First-principles data

crystal & symmetry & case & functional & remark & result \\
\hline
tetragonal K$_2$Li$_2$SeTe & P4mm & +1.2% uniaxial strain along [110] & DFT-LDA & - & ε(0) 8.4 \\
tetragonal Cs$_2$RbTlCl$_4$ & I4/mmm & - & PET-OMat-S+D3(BJ) (machine-learned potential) & - & elastic stiffness coefficient c$_{44}$ 3.81 GPa; frequency of the highest optical mode at Γ in the computed cell 137.5 cm^-1; isotropic Poisson ratio (VRH) 0.310; v$_L$ (polycrystal) 2.602 km s⁻¹; v$_t$ (polycrystal) 1.366 km s⁻¹; Debye temperature (elastic) 134.7 K \\
tetragonal CaZr$_2$Pt$_2$ & I4/mmm & - & r²SCAN+SOC & - & atomic volume 23.0 Å^3/atom \\
tetragonal Ga$_4$NAs$_2$Sb & I$\bar{4}$2m & at 1.5 GPa & DFT (PBEsol) & - & atomic volume 19.9 Å^3/atom \\
tetragonal HfTaCd & P4/nmm & on the lattice of HfTaAg & DFT (r2SCAN) & - & basal-plane ρ$_e$-ph at 300 K 29.66 μΩ cm; phonon-induced electrical resistivity in the c direction at 300 K 78.11 μΩ cm; λ$_e$-ph 0.572; 300 K electron mean free path 4.428 nm \\
orthorhombic AgInGa$_2$ & Pmm2 & - & DFT (PBEsol) & - & atomic volume 19.0 Å^3/atom \\
trigonal LaRuBiO$_6$ & P312 & - & hybrid DFT (HSE06) & - & calculated bandgap 1.33 eV \\
tetragonal GeSi$_6$C & P$\bar{4}$2m & - & DFT-LDA & - & N(E) within ~0.2 eV of E$_F$ 0.060 states/eV per atom \\
rhombohedral RbAgBr$_2$ & R$\bar{3}$m & on the lattice of RbKBr2 & DFT-LDA & - & calculated bandgap 1.70 eV \\
monoclinic ZrSeTe & C2/m & +1.6% uniaxial strain along [100] & r²SCAN+rVV10 & without LO-TO splitting & maximum zone-center phonon frequency (no LO-TO splitting) 237 cm^-1 \\
orthorhombic Ta$_2$WMoC$_4$ & Amm2 & - & PET-OMat-S (machine-learned potential) & - & atomic volume 11.0 Å^3/atom \\
monoclinic Lu$_2$AlGaN$_4$ & C2/m & - & PET-MAD-S 1.6 (machine-learned potential) & - & G$_{Hill}$ 108.7 GPa; VRH Young's modulus 277.5 GPa; isotropic Poisson ratio (VRH) 0.277; v$_L$ (polycrystal) 6.091 km s⁻¹; v$_t$ (polycrystal) 3.385 km s⁻¹; Debye temperature (elastic) 504.7 K \\
tetragonal MnFe$_2$Co$_3$ & P4/mmm & - & BLYP & - & net magnetic moment μ 2.28 μB per atom \\
beta-InSe & P63/mmc & -1% uniaxial strain along [11-20] & r²SCAN+D4 & - & strain energy 0.578 meV/atom; uniaxial normal stress (compression negative) -0.623 GPa \\
orthorhombic CrCo$_2$ & Immm & - & PBEsol+DMFT & - & maximum long-time d-shell magnetic moment in the paramagnetic phase 0.321 Bohr magnetons; instantaneous d-shell moment (maximum over sites) 2.029 Bohr magnetons; quasiparticle mass renormalization 1.575 \\
Hg2SeTe & P3m1 & +1.5% uniaxial strain along [1-100] & Stillinger-Weber (force field) & - & atomic volume 31.0 Å^3/atom \\